CaRh2Ge2 (space group I4/mmm), (100) top surface, current in that plane and perpendicular to [010], single crystal with fully diffuse surfaces; r²SCAN + a Boltzmann size-effect model (remark: not checked against measurements; its bulk resistivity comes from a calculation that missed its lab check); thin-film resistivity at 295 K and 5 nm thickness: 18.1 μΩ-cm; thin-film resistivity at 295 K and 10 nm thickness: 13.9 μΩ-cm; thin-film resistivity at 295 K and 20 nm thickness: 11.4 μΩ-cm
low-density amorphous InGaZnO4 (5.24 g/cm³), Ga atom (bonded to 5 O at 1.88 to 2.09 Å), sample 1, generated by quenching, no defect introduced; r²SCAN with semicore states (remark: such values missed their lab check; a learned potential made the glass; the sign means little, as η is near 1); NQCC C_Q for Ga-71: 28.5 MHz